Simulation summary

[r2SCAN] PdCu4 (P42/m): free-carrier plasma energy without interband screening = 6.40 eV, minimum principal-axis bare plasma energy ħω_p,min = 6.14 eV, localized surface plasmon resonance quality factor −ε_1/ε_2 at 633 nm = 0.79, solar absorptance α_s (opaque) = 28 %, visible light transmission (VLT) through a 10 nm film = 30 %, hyperbolic bandwidth = 0.00 eV
[r2SCAN] Hf2CTe (P6_3/mmc, #194): shear modulus G = 104 GPa, Young's modulus (Y) = 254 GPa, lateral contraction ratio ν = 0.22, ρ = 11.7 g/cm³, bulk modulus B = 150 GPa, universal elastic anisotropy (A_U) = 0.03
[r2SCAN+U+rVV10] Tl2MnSnI6 (R3, #146): in-plane electron effective mass m*_ab = 0.76 mₑ, electron effective mass along the c axis = 0.55 mₑ
[r2SCAN] CaGaSnH (P3m1, #156): distance between the nearest gallium and hydrogen atoms = 1.70 angstrom, distance between the nearest calcium and hydrogen atoms = 2.52 angstrom, distance between the nearest gallium and tin atoms = 2.64 angstrom